Simulation summary

HSE06+D3(BJ) run on Cl₅HSi₂ (space group No. 14) finished: CBM effective mass = 2.00 m_0
r2SCAN+D3(BJ)-ATM run on C₄H₂N₄S₄ (space group No. 15) finished: CBM effective mass = 3.10 m_0
PBEsol run on Br₂I₄In₂Ti (space group No. 12) finished: CBM effective mass = 1.11 m_0
PBEsol run on Na2MnTeO6 (space group R3), spins ferromagnetic (remark: doubtful) finished: CBM effective mass = 1.04 m_0
PBEsol run on ordered Sc₀.₅Al₁.₅BN₃ (space group No. 156), pressurized to 10 GPa finished: CBM effective mass = 0.93 m_0
MN15-L run on Cd3MgS2Te2 (space group Pmm2) finished: CBM effective mass = 0.15 m_0
LDA run on GeO₅Pb₃ (space group No. 215) finished: CBM effective mass = 0.22 m_0
PBEsol run on LaNaO₆Zr₂ (space group No. 146), [11̄00] axis strained uniaxially by -1.5% finished: CBM effective mass = 1.41 m_0
WC run on ordered Sc₀.₅In₀.₅N (space group No. 156), -3.6% [0001] uniaxial strain, lateral dimensions fixed finished: CBM effective mass = 0.20 m_0
r²SCAN run on ordered Pb₂MgSe₂.₅Te₀.₅ (space group No. 164) finished: CBM effective mass = 0.26 m_0
r²SCAN run on LiNbS₃ (space group No. 148) finished: CBM effective mass = 1.05 m_0
r2SCAN+D3(BJ) run on C₈H₁₂S₄ (space group No. 2), pressurized to 0.5 GPa finished: CBM effective mass = 2.32 m_0
TASK run on dry ice (CO₂), pressurized to 3 GPa (remark: doubtful) finished: CBM effective mass = 5.63 m_0
LDA run on Se₂Si (space group No. 164), (0001) plane strained biaxially by +0.75% (remark: doubtful: the gap is so narrow that the bands may be inverted) finished: CBM effective mass = 0.28 m_0
rSCAN run on Au₂Br₅K₃ (space group No. 139) finished: CBM effective mass = 0.32 m_0
MS2 run on HfO₄Sn (space group No. 115), pressurized to 3 GPa finished: CBM effective mass = 0.29 m_0
LAK run on ordered Hf₀.₂₅Zr₀.₇₅S₁.₅Se₀.₅ (space group No. 166) finished: CBM effective mass = 0.35 m_0
rev-vdW-DF2 run on As₂SSe₂ (space group No. 166), [112̄0] axis strained uniaxially by -1.2% finished: CBM effective mass = 0.12 m_0
PBEsol run on ordered PbCdS₁.₅Te₀.₅ (space group No. 38) finished: CBM effective mass = 0.36 m_0
r²SCAN run on C₁₀H₁₀FeN₄O₁₀ (space group No. 2) (remark: doubtful) finished: CBM effective mass = 5.40 m_0
r²SCAN run on Sr2Al2O5 (space group P4/mmm) finished: CBM effective mass = 0.49 m_0
HSE06 run on ordered Ca₂Sn₀.₅Ge₀.₅S₃ (space group No. 12) (remark: doubtful) finished: CBM effective mass = 0.20 m_0
r2SCAN+D4+SOC run on C18H12As4 (space group P-1) (remark: doubtful: the cells may differ in a second way, such as a distortion that only some of them made, so their differences needn't come from the stated change) finished: CBM effective mass = 0.72 m_0
r²SCAN run on In₂O₄Sr (space group No. 40), (001) plane strained biaxially by +0.75% finished: CBM effective mass = 0.33 m_0